Computed values

At the HSE level, monoclinic ordered MnIn0.5Ga0.5AlTe3Se (space group Pm, monoclinic) shows a calculated bandgap energy of 1.11 eV.